DFT results

| Formula | Space group | Case | Theory | Remark | Result |
|---|---|---|---|---|---|
| NaLiCdO₂ | P3m1, no. 156 | (112̄0) plane strained biaxially by +3%, remaining dimensions unchanged | r2SCAN+D4 | - | calculated smallest direct gap 1.350 eV |
| ordered Hf₀.₇₅Zr₀.₂₅C | P6̄m2, no. 187 | - | rVV10 | - | volume 13 Å³/atom |
| Hf₄AlSnC₂ | P6̄m2, no. 187 | - | r2SCAN+SOC | - | volume 17 Å³/atom |
| GaAl₃As₃Sb | Cm, no. 8 | (100) plane strained biaxially by -1.5% | DD-RSH-CAM | - | calculated smallest direct gap 1.642 eV |
| ScHfS | P4/nmm, no. 129 | - | SevenNet-0 (machine-learned potential) | without LO-TO splitting | highest zone-center phonon frequency 262 cm-1 |
| SrAuAs | P6₃/mmc, no. 194 | - | PBEsol | - | volume 24 Å³/atom |
| Sc4Zn3Ga | R-3m | - | PBEsol | - | formation energy -0.5 eV/atom |
| Sn₃GeS₂Se₆ | P3m1, no. 156 | -1.2% strain applied along the [11̄00] axis | rVV10 | without LO-TO splitting | highest zone-center phonon frequency 298 cm-1 |
| RuNi₂Al₃ | P3̄m1, no. 164 | - | SevenNet-l3i5 (machine-learned potential) | - | formation energy -0.7 eV/atom |
| ZnS (zinc sulfide) | P3m1, no. 156 | (101̄0) plane strained biaxially by +2% | PET-MAD-S 1.6 (machine-learned potential) | - | lowest optical phonon at the zone centre (negative if imaginary) 26.83 cm⁻¹ |
| MnMgC₂O₆ | R3̄, no. 148 | - | rMGGAC | - | net magnetic moment 0.5 μB/atom |
| Hg3SSe2 | I-4m2 | - | r²SCAN | - | lowest optical phonon at the zone centre (negative if imaginary) 15.63 cm⁻¹ |
| CSe | Pnma, no. 62 | - | r2SCAN+D3(BJ) | - | lattice constant a 8.025 Å; density 2.778 g/cm³; mean distance to the nearest neighbour 1.667 Å; shortest distance from C to its first shell of neighbours 1.667 Å; longest distance from C to its first shell of neighbours 1.667 Å |
| Ni₂B (dinickel boride) | I4/mcm, no. 140 | (001) plane strained biaxially by +2% | HSE03 | without LO-TO splitting | highest zone-center phonon frequency 424 cm-1 |
| LuCuO2 | P63/mmc | - | MS0 | - | volume 15 Å³/atom |
| ScBiS₂ | C2/c, no. 15 | uniaxially strained by -2.4% along [010], zero transverse strain | HSE06 | - | calculated band gap 0.0 eV |